At the hybrid DFT (HSE06) level, Cd on Si's site in diamond cubic Si (space group Fd-3m) (remark: a charge may not be stable) shows a minimum stable charge state of -2 e. At the r²SCAN+rVV10 with HSE06 band edges level, a W interstitial in zinc-blende indium(III) phosphide (remark: a lower state may be missing; a further charge may be stable) shows a minimum stable charge state of 0.00 e. At the r²SCAN with HSE06 band edges level, a Fe interstitial in α-silicon nitride (remark: a lower state may be missing; a further charge may be stable; the carriers may be the host's own; a charge may not be stable) shows a minimum stable charge state of -4 e. At the r²SCAN+rVV10 with HSE06 band edges level, a Ru dopant on a W site in 2H-tungsten diselenide (remark: a lower state may be missing) shows a minimum stable charge state of -1 e. According to hybrid DFT (HSE06), interstitial Si in zinc-blende GaAs (space group F-43m) (remark: a lower state may be missing; the guest may have taken a host atom's site; this method missed its lab check) has a minimum stable charge state of 0.00 e. At the r²SCAN with HSE06 band edges level, interstitial Mn in wurtzite ZnO (space group P63mc) (remark: a lower state may be missing; a further charge may be stable) shows a minimum stable charge state of 1 e. According to r²SCAN+rVV10 with HSE06 band edges, a Cr interstitial in molybdenite (molybdenum(IV) sulfide) (space group P63/mmc, no. 194) (remark: a lower state may be missing; a further charge may be stable) has a minimum stable charge state of 0.00 e. At the hybrid DFT (HSE06) level, a Zn interstitial in tetragonal magnesium fluoride (remark: a further charge may be stable; a lower state may be missing; this method missed its lab check) shows a minimum stable charge state of 0.00 e. At the DD-RSH-CAM level, an Ir dopant on a Sn site in rutile stannic oxide shows a minimum stable charge state of -1 e. According to r²SCAN with HSE06 band edges, a Fe interstitial in B20 ruthenium monosilicide (remark: a lower state may be missing; a further charge may be stable; a charge may not be stable; this method missed its lab check) has a minimum stable charge state of -2 e. According to hybrid DFT (HSE06), a Gd dopant on a C site in 3C-silicon carbide (space group F-43m, no. 216) (remark: a lower state may be missing; not checked against measurements) has a minimum stable charge state of 0.00 e. According to hybrid DFT (HSE06), a La dopant on a W site in 2H-tungsten disulphide (remark: a charge may not be stable; not checked against measurements) has a minimum stable charge state of -3 e. At the hybrid DFT (HSE06) level, a Mo dopant on an Al site in sapphire (aluminium oxide) (remark: a charge may not be stable) shows a minimum stable charge state of -3 e. According to r²SCAN with HSE06 band edges, a Ni interstitial in β-gallia (space group C2/m, no. 12) (remark: a lower state may be missing; a further charge may be stable) has a minimum stable charge state of 0.00 e. At the hybrid DFT (HSE06) level, a Ru interstitial in ordered In0.75Al0.25As (space group P-43m, no. 215) (ordered alloy) (remark: a lower state may be missing; this method missed its lab check) shows a minimum stable charge state of 0.00 e. At the hybrid DFT (HSE06) level, a W dopant on a Cd site in zinc-blende cadmium(II) sulfide (remark: a further charge may be stable) shows a minimum stable charge state of 0.00 e. At the DD-RSH-CAM level, Sb on Al's site in CuAu-ordered GaAlAs2 (space group P-4m2) (an ordered alloy) (remark: a charge may not be stable) shows a minimum stable charge state of -1 e. At the r²SCAN with HSE06 band edges level, a W interstitial in c-boron arsenide (remark: a lower state may be missing) shows a minimum stable charge state of 0.00 e. At the DD-RSH-CAM level, a Mg dopant on an As site in monoclinic arsenic(III) selenide (4e Wyckoff site, 3 Se neighbours, mean distance 2.42 Å) (remark: this method missed its lab check) shows a minimum stable charge state of -1 e. At the DD-RSH-CAM level, a B dopant on a F site in trigonal yttrium oxyfluoride (remark: the carriers may be the host's own; a charge may not be stable) shows a minimum stable charge state of -4 e. At the r²SCAN with HSE06 band edges level, a Cr interstitial in ordered Sc0.125Al0.875N (space group Cm, no. 8) (ordered alloy) (remark: a lower state may be missing) shows a minimum stable charge state of -1 e. At the r²SCAN+rVV10 with HSE06 band edges level, vanadium (V, which isn't a vacancy) on Ge's site in cristobalite-like GeSe2 (space group I-42d) (remark: a charge may not be stable; a further charge may be stable; this method missed its lab check) shows a minimum stable charge state of -3 e. At the DD-RSH-CAM level, a Na dopant on an Al site in cubic aluminium phosphide (remark: a further charge may be stable) shows a minimum stable charge state of -2 e. At the hybrid DFT (HSE06) level, a Ba dopant on a Ge site in zinc-blende Ge0.5Si0.5 (space group F-43m, no. 216) (remark: a further charge may be stable; a charge may not be stable) shows a minimum stable charge state of -2 e.